| compound | space group | system | theory | result |
|---|---|---|---|---|
| weberite-type Na₂NiCrF₇ | - | - | r2SCAN | longest Cr–X distance (X = first-shell neighbor) 1.931 Å |
| Cr1 Ta11 | Cmmm | ε_biax = -0.8% in the (100) plane | r2SCAN | longest Cr–X distance (X = first-shell neighbor) 2.811 Å; relative change in the (100) interplanar spacing 0.970 % |